First-principles data

| Formula | System | Functional | Remark | Vertical ionization energy [eV] | Adiabatic ionization energy (the cation is rearranged) [eV] | Adiabatic electron affinity [eV] | Anion vertical detachment energy [eV] |
|---|---|---|---|---|---|---|---|
| gaseous Ga(OMe)3 | name: trimethoxogallium | ωB97M-V//ωB97X-D3(BJ) | not checked against measurements | 10.21 | 8.88 | 0.73 | 1.96 |